strontium metaborate in C2/c, monoclinic; r2SCAN+rVV10; G: 38 GPa; Young's modulus: 99 GPa